Within PBEsol, a silver-for-zinc substitution in wurtzite zinc(II) oxide (charge state -1) (remark: rough, as an atom is too loosely held to be harmonic) is found to have an on-site spring constant k_min of silver in the most compliant direction of 3.4 eV/Å², an on-site force constant of Ag along the intermediate principal axis of 3.4 eV/Å² and an on-site force constant of Ag along the stiffest direction of 5.2 eV/Å².
Within r2SCAN, a silver-for-silicon substitution in 4H-carborundum (space group P63mc) (4H polytype, hexagonal silicon site, q = -1, 2 unpaired spins) (remark: rough, as its electronic state depends on the k-points; the force constants are rough; sensitive to a small gap between the defect's levels) is found to have an on-site spring constant k_min of silver in the most compliant direction of 10.4 eV/Å², an on-site force constant of Ag along the intermediate principal axis of 11.1 eV/Å² and an on-site force constant of Ag along the stiffest direction of 13.4 eV/Å².